1. m-HfO$_2$, Cu$_\text{Hf}$ defect, charge -1, spin 1, about C1 symmetry, nucleus: O with 3 Hf at 2.13 to 2.22 Å and 1 Cu at 2.15 Å, 2.15 Å from the atom with the most spin: r²SCAN on HSE06 geometries (remark: the ground state is unsure; in a test radical the isotropic part was over 25% off the all-electron value) isotropic hyperfine interaction with the oxygen-17 nucleus -19.6 MHz, ¹⁷O axial hyperfine parameter b with A∥ = a + 2b -9.26 MHz
2. clean Si(001)-(2×1) surface, reaction SiH3CH3(g) → SiH2CH3* + H* (dissociative adsorption; SiH2CH3 goes to the Si atom and H to the Ga atom) at the two atoms of one dimer (bare Si and bare Ga), cell cross-section 2.36 nm² parallel to the surface: RPBE//r²SCAN+rVV10 (remark: r2SCAN+rVV10 missed its lab check on barriers; a lower path may exist) E$_a$ from the adsorbed state 0.66 eV, E$_{TS}$ relative to separated reactants 0.72 eV, energy barrier of the reverse step 1.50 eV, overall energy barrier (largest rise from any state to a later one) 0.72 eV